According to DFT (r2SCAN), rhombohedral AgCu2Mg (R-3) has a mass density of 7.19 g/cc, an energy relative to competing phases of 23 meV/atom, a cohesive energy of 3.18 eV atom⁻¹ and a density of states at the Fermi level of 0.30 per eV per atom.

At the DFT (r2SCAN) level, triclinic CoIn2Ir3Ni (P1) shows a mass density of 13.30 g/cc, an energy relative to competing phases of 49 meV/atom, a cohesive energy of 5.16 eV atom⁻¹ and a density of states at the Fermi level of 0.71 per eV per atom.

According to DFT (r2SCAN), rhombohedral BaO18Ru3Sr5TaTi (R3) has a mass density of 6.20 g/cc and a cohesive energy of 5.81 eV atom⁻¹.

According to r²SCAN+rVV10, monoclinic Hf2NPS (P21/m) has a mass density of 8.18 g/cc, an energy relative to competing phases of 136 meV/atom, a cohesive energy of 6.58 eV atom⁻¹ and a density of states at the Fermi level of 0.12 per eV per atom.

At the DFT (r2SCAN) level, triclinic La4PZn5 (P-1) shows a mass density of 6.14 g/cc, an energy relative to competing phases of 31 meV/atom, a cohesive energy of 3.29 eV atom⁻¹ and a density of states at the Fermi level of 0.86 per eV per atom.

According to DFT (r2SCAN), orthorhombic Fe2Ga2Ge3 (C222) has a mass density of 6.23 g/cc, an energy relative to competing phases of 59 meV/atom, a cohesive energy of 3.81 eV atom⁻¹ and a density of states at the Fermi level of 0.31 per eV per atom.

According to DFT (r2SCAN), monoclinic MgO5Ta2 (C2/m) has a mass density of 9.33 g/cc, an energy relative to competing phases of 212 meV/atom, a cohesive energy of 6.75 eV atom⁻¹ and a density of states at the Fermi level of 0.13 per eV per atom.

At the DFT (r2SCAN) level, orthorhombic Fe3Ta (Cmcm) (treated as non-magnetic) shows a mass density of 12.18 g/cc, a cohesive energy of 5.01 eV atom⁻¹ and a density of states at the Fermi level of 1.972 per eV per atom.

At the DFT (r2SCAN) level, Nb2VN3 (P-6m2) shows a mass density of 7.53 g/cc, an energy relative to competing phases of 47 meV/atom, a cohesive energy of 6.61 eV atom⁻¹ and a density of states at the Fermi level of 0.33 per eV per atom.

At the r²SCAN+rVV10 level, hexagonal Al2MoSe4 (P63/mmc) shows a mass density of 4.97 g/cc, an energy relative to competing phases of 240 meV/atom and a cohesive energy of 4.11 eV atom⁻¹.

According to r²SCAN+U, monoclinic CoO4Sb (P2/c) has a mass density of 5.56 g/cc and an energy relative to competing phases of 144 meV/atom.

According to r²SCAN+rVV10, orthorhombic P5SiTi2V (Pmn21) has a mass density of 4.44 g/cc, an energy relative to competing phases of 44 meV/atom, a cohesive energy of 4.96 eV atom⁻¹ and a density of states at the Fermi level of 0.17 per eV per atom.